{"compound": "reaction Ru(dmpd)2* + H* → Ru(dmpd)* + Hdmpd* on Ru(0001) precovered with 10.1 H per nm²", "system": "1.59 nm² cell, Hdmpd: 2,4-dimethyl-1,3-pentadiene, dmpd: 2,4-dimethylpentadienyl", "method": "r²SCAN+rVV10//rev-vdW-DF2", "remark": "the same calculation in rev-vdW-DF2 missed its lab check on clean surfaces' barriers; the search may have missed a lower arrangement of the layer; the path may rise further; the barrier may be too low, as DFT didn't follow the whole path; a lower path may have been missed; only an estimate, as no saddle converged", "reaction barrier referenced to the separately adsorbed reactants [eV]": 1.48}